Computed values

CuLiO2 (C2/m) by DFT-r2SCAN => formation energy per atom -1.25 eV per atom
Ti2NbMoCu2 (P4mm) by DFT-r2SCAN => formation energy per atom -0.14 eV per atom
Ca2Pt (Pnnm) by DFT-PBE => formation energy per atom -0.69 eV per atom
ZnGeO3 (C2/m) by DFT-HSE06 => formation energy per atom -1.56 eV per atom
LaLuO3 (R3c) by DFT-r2SCAN => formation energy per atom -3.76 eV per atom
Cu4Np2As5 (I4/mmm) by DFT-r2SCAN => formation energy per atom -0.57 eV per atom
InSrIO6 (P312) by HSE06+D3 => formation energy per atom -1.46 eV per atom
BaCu4S3 (Cmcm) by DFT-r2SCAN => formation energy per atom -0.76 eV per atom